Computed values

Q: What does the filling of voids (a learned potential's choice of filling) give for LuMn4Si3 (No. 63) (element: N)?
A: The moles of N atoms taken up per mole of host formula units is 1.

Q: What does the filling of voids (a learned potential's choice of filling) give for Mn3PdSi (No. 19) (element: N)?
A: The moles of N atoms taken up per mole of host formula units is 1.